Calculated properties

amorphous InGaZnO4 of low density (5.24 g/cm³), O atom (bonded to 2 Ga and 1 Zn; 3.86 Å from the defect) at an O vacancy holding two H (charge +2; as one H on metal and a hydroxyl; the missing O was bonded to 2 In and 2 Zn; nearest metals Zn at 1.9 Å, Zn at 2.0 Å, In at 2.3 Å, In at 2.7 Å and Ga at 3.5 Å)
functional: DFT (r2SCAN)
remark: such values missed their lab check; a learned potential made the glass
¹⁷O quadrupolar coupling constant C_Q: 5.74 MHz
asymmetry parameter η of the electric field gradient tensor: 0.52

the gas-phase dissociation AlCl(NMe3) → Al(NMe3) + Cl
functional: CCSD(T)//ωB97X-D3(BJ)
remark: not checked against measurements
ΔE_diss(0 K): 5.17 eV

amorphous Si3N4 with 4.3 NH2 and 4.3 NH per nm², MoCl5 adsorbed on a full inhibitor layer of CF3C2H4SH (bound by CF3C2H4SH + NH2* → C3H4SF3* + NH3; 3.4 per nm²), 1.16 nm² cell
functional: rev-vdW-DF2//r²SCAN+rVV10
remark: not checked against measurements; one patch of a glass that a learned potential made; the slab has a lower form
E_ads of the molecule (negative = bound): -0.52 eV

Heusler GaNbNi2 (No. 225), r2SCAN-relaxed structure
functional: DFT-PBEsol
remark: the lattice has imaginary phonons at 295 K in one or more functionals
ρ₀λ product (constant mean free path approximation): 12.6 ×10⁻¹⁶ Ω m²

ferroelectric LiTaO3 (R3c), C on Li's site, with the pure elements as reservoirs
functional: hybrid DFT (HSE06)
remark: not checked against measurements
formation energy with the Fermi level at midgap: 3.68 eV
equilibrium charge state for a mid-gap Fermi level: 3 e
defect formation energy ΔHD,q (q = +3, EF = EV): -4.55 eV
defect formation energy ΔHD,q (q = +1, EF = EV): 3.85 eV

Al (No. 225), pure shear stress on the (001) plane in the [100] direction
functional: DFT (r2SCAN)
remark: not checked against measurements; in r2SCAN an instability sets in before the peak
engineering shear strain at peak shear stress: 17.5 %

TiO2 in the rutile structure with Al on 2 of the Ti sites and H on 2 of the interstitial sites in 8 formula units, most stable configuration found, cell and ions fully relaxed, P1 symmetry, ideal rutile axes (a ≤ b)
functional: r²SCAN+rVV10
remark: this method missed its lab check; undoped rutile TiO2 comes out much too soft
soft-mode frequency (E ∥ a): 158 cm⁻¹
soft-mode wavenumber along b: 119 cm⁻¹
frequency of the c-polarised soft phonon: 139 cm⁻¹
soft-mode share of the a-axis lattice permittivity: 0.20
soft-mode fraction of the ionic dielectric tensor component ε_ion,bb: 0.23
soft-mode share of the c-axis lattice permittivity: 0.38

Si(111) surface with each outermost Si atom capped by one H atom, Ru atom (bonded to 4 O) of intact adsorbed RuO4, adsorbed at a surface density of 0.87 × 10¹⁴ per cm²
functional: r²SCAN on r²SCAN+rVV10 geometries
remark: at best metastable, as a reacted form is lower; a bond of the surface opens
atoms-in-molecules (AIM) charge on Ru in the ground state: 1.87 e

polar orthorhombic (Pca21) HfO2 with Mg on 3.12% of the cation sites and compensating vacancies on 1.56% of the O sites, (111) film at +3% biaxial strain, one quasi-random Hf31MgO63 cell, lowest unconstrained path found for polarization reversal in 32 formula units
functional: r²SCAN+rVV10
remark: not checked against measurements
barrier height for polarization switching: 19.7 meV per formula unit

CaCu5-type Cu5La (No. 191), r2SCAN-relaxed structure
functional: r²SCAN + Boltzmann transport with a constant mean free path
remark: this method missed its lab check; so anisotropic that a polycrystal's value can lie far from the mean
nH(295 K) from the magnitude of the mean Hall coefficient: 2.17 ×10²² cm⁻³
Hall mobility at 295 K normalized to a 1 nm mean free path: 2.86 cm² V⁻¹ s⁻¹

halite-type AlN with yttrium replacing 16.7% of the host cations, cell and ions relaxed to zero stress, single Al40Y8N48 SQS cell
functional: r²SCAN+rVV10
remark: not checked against measurements
unit-cell edge length a: 4.229 Å

surface reaction Al(N(CH3)2)(CH3)2(ads) → Al(CH3)2(ads) + N(CH3)2(ads) on Al3Sc(111), Al/Sc-terminated
functional: rev-vdW-DF2
remark: this method missed its lab check
barrier height from the adsorbed reactant to the transition state: 0.61 eV
apparent activation barrier, referenced to the gas-phase reactant: -1.04 eV